Simulation summary

| Compound | Symmetry | System | Theory | Remark | Result |
|---|---|---|---|---|---|
| InGaZnO4 | P2/m | Al on Ga's site next to a vacancy of Ga, with its cations ordered, net spin 1 μB at charge 0 and 0 μB at charge -1 | DD-r2SCAN | one charge is never the lowest (negative U); such barriers missed their lab check, and real ones can be far lower | E$_{b}$,n (classical, CC diagram, q = 0 before capture) 0.00 eV; Marcus barrier for electron capture in charge state 0 0.00 eV; Marcus barrier for hole capture in charge state -1 0.12 eV |
| beta-silicon nitride | - | titanium-carbon pair ($\mathrm{Ti_{Si}}$–$\mathrm{C_{Si}}$), total spin moment of 1 μB in the +1 charge state and 0 μB in the 0 charge state, with a metastable structure in the +1 charge state | DD-r2SCAN | from an extrapolated curve; such barriers missed their lab check, and real ones can be far lower | classical activation energy for hole capture at charge 0, from the CC diagram 0.01 eV; Marcus barrier for hole capture in charge state 0 0.01 eV |
| germanium-I | - | nitrogen-indium pair ($\mathrm{N_{Ge}}$–$\mathrm{In_{Ge}}$), overall spin moment 0 μB when the defect charge is 0, 1 μB when it is -1 | HISS | depends on the cell's size; from an extrapolated curve; such barriers missed their lab check, and real ones can be far lower | E$_{b}$,n (classical, CC diagram, q = 0 before capture) 0.09 eV |
| monoclinic hafnium oxide | P2$_{1}$/c, no. 14 | hydrogen-tungsten pair ($\mathrm{H_{i}}$–$\mathrm{W_{Hf}}$), overall spin moment 0 μB when the defect charge is +3, 1 μB when it is +2 | r²SCAN | the pair isn't bound at some charges; such barriers missed their lab check, and real ones can be far lower | E$_{b}$,n (classical, CC diagram, q = +3 before capture) 0.88 eV; Marcus barrier for electron capture in charge state +3 0.86 eV |
| silicon-I | - | nickel-indium pair ($\mathrm{Ni_{i}}$–$\mathrm{In_{Si}}$), total spin moment of 1 μB in the 0 charge state and 0 μB in the -1 charge state, with a metastable structure in the -1 charge state | HSE | such barriers missed their lab check, and real ones can be far lower | E$_{b}$,n (classical, CC diagram, q = 0 before capture) 0.23 eV; Marcus barrier for electron capture in charge state 0 0.18 eV; Marcus barrier for hole capture in charge state -1 1.34 eV |
| β-gallium oxide | - | oxygen-hydrogen pair ($\mathrm{O_{i}}$–$\mathrm{H_{i}}$), overall spin moment 0 μB when the defect charge is +1, 1 μB when it is 0 | HISS | a lower electronic state was found; one charge is never the lowest (negative U); one vibration describes it poorly; the host also self-traps holes; such barriers missed their lab check, and real ones can be far lower | classical activation energy for hole capture at charge 0, from the CC diagram 0.00 eV |
| tetragonal SrTiO3 | I4/mcm | Cu on Ti's site, net spin 1 μB at charge +2 and 0 μB at charge +1 | HISS | a lower electronic state was found; the carrier changes its orbital on the way; depends on the cell's size; may include a distortion of the host itself; from an extrapolated curve; such barriers missed their lab check, and real ones can be far lower | classical activation energy for hole capture at charge +1, from the CC diagram 0.11 eV |
| wurtzite gallium nitride | P6$_{3}$mc, no. 186 | manganese-calcium pair ($\mathrm{Mn_{Ga}}$–$\mathrm{Ca_{Ga}}$), overall spin moment 3 μB when the defect charge is 0, 4 μB when it is -1 | HISS | such barriers missed their lab check, and real ones can be far lower | E$_{b}$,n (classical, CC diagram, q = 0 before capture) 1.01 eV; Marcus barrier for electron capture in charge state 0 1.41 eV; Marcus barrier for hole capture in charge state -1 0.14 eV |